| crystal | symmetry | system | method | remark | result |
|---|---|---|---|---|---|
| orthorhombic Pd4Au5 | Immm | (010) slab, 8.5-Å-thick slab | LDA | - | density of states within about 0.2 eV of the Fermi level 0.874 states/eV per atom |
| cubic ScNbRuRh | F-43m | - | PBEsol | - | density of states within about 0.2 eV of the Fermi level 0.803 states/eV per atom; mean Fermi velocity 3.267 10⁵ m/s; shear modulus (Hill average) 43.20 GPa; Young's modulus (Hill average) 120.9 GPa; elastic constant C11 229.6 GPa; elastic constant C12 187.2 GPa |
| tetragonal Hf2Pt3Pd | P4mm | (110) slab, 9.7-Å-thick slab | HSE06 | doubtful | density of states within about 0.2 eV of the Fermi level 0.222 states/eV per atom |
| tetragonal Zr5AgIn4 | P4/mmm | - | vdW-DF3-opt1 | - | density of states within about 0.2 eV of the Fermi level 0.667 states/eV per atom |
| TiNiAl6 | C2/m | - | PBEsol | - | density of states within about 0.2 eV of the Fermi level 0.421 states/eV per atom; shear modulus (Hill average) 46.35 GPa; Young's modulus (Hill average) 121.9 GPa; Poisson's ratio (Hill average) 0.315; longitudinal speed of sound in a polycrystal 6.754 km/s; transverse speed of sound in a polycrystal 3.513 km/s |
| monoclinic Ta2Mo2C3 | C2/m | - | mBEEF | - | density of states within about 0.2 eV of the Fermi level 0.397 states/eV per atom |
| tetragonal ordered Zr2Ge0.5Si0.5 | P4/mcc | (101) slab, 8.3-Å-thick slab | HISS | - | density of states within about 0.2 eV of the Fermi level 0.449 states/eV per atom |
| SrAl2H2 | - | (11-20)-cut slab, ~14 Å thick, outermost H replaced by O | r2SCAN | - | density of states within about 0.2 eV of the Fermi level 0.084 states/eV per atom |
| orthorhombic Ni5In3Sn2 | Cmcm | (010) slab, 12.7-Å-thick slab | r2SCAN+rVV10 | doubtful | density of states within about 0.2 eV of the Fermi level 0.500 states/eV per atom |
| tetragonal Zr2Sn | P4/nmm | (100) slab, 10.2-Å-thick slab | r2SCAN+rVV10 | - | density of states within about 0.2 eV of the Fermi level 1.196 states/eV per atom |
| tetragonal Ta2Ru3Al | P4/mmm | (101) slab, 11.8-Å-thick slab | AM05 | - | density of states within about 0.2 eV of the Fermi level 0.571 states/eV per atom |
| cubic Ti3Ga | Pm-3m | (111) slab, 11.5-Å-thick slab | HISS | - | density of states within about 0.2 eV of the Fermi level 0.862 states/eV per atom |